Formula, System, Method, Remark, ⁶⁷Zn quadrupole coupling C_Q (eQV_zz/h) [MHz]
InGaZnO4 with an amorphous structure, "Zn atom (bonded to 6 O; 3.73 Å from the defect) at interstitial H (charge -1; as a hydroxyl; nearest metals Zn at 2.3 Å, Ga at 2.3 Å, In at 2.6 Å, Ga at 2.7 Å and Ga at 3.2 Å)", HSE06 on r2SCAN geometries, "such values missed their lab check; a learned potential made the glass; it may ionize in a larger cell; metals trap two of the electrons, and in HSE06 such forms are almost never as stable as charge +1; includes a lasting rearrangement of the glass", -21.0